{"compound": "tetragonal Sr3P2", "space_group": "I-42d", "system": "temperature: 600, bands: hse06, doping: 20", "method": "Boltzmann transport at a constant relaxation time (r²SCAN's bands fitted to HSE06's, with spin-orbit coupling)", "Seebeck coefficient with 10²⁰ holes per cm³ at 600 K from the bands alone [μV/K]": 225, "conductivity mass with 10²⁰ holes per cm³ at 600 K [mₑ]": 1.36, "complexity factor with 10²⁰ holes per cm³ at 600 K": 0.9, "peak power factor with holes at 600 K for 10 fs [μW/(cm K²)]": 11.1, "peak power factor with holes at 600 K for 10 fs along the best axis [μW/(cm K²)]": 15.2, "ratio of the best axis's peak power factor with holes at 600 K to the worst axis's at that doping": 4.9}